Q: What does ωB97M-V//r²SCAN+rVV10 give for the etch step (*Si)2SiF2 + HCl(g) → (*Si)SiClF2 + *SiH (HCl breaking the Si-Si back bond; once the site has reacted with 1 HF) on silicon (100)-(2×1) with a single hydrogen on each dimer atom (1.18 nm² supercell) (remark: not checked against measurements)?
A: The adsorption energy before reaction (negative if bound) is -0.21 eV and the reaction energy (from the separated reactants to the product) is -0.83 eV.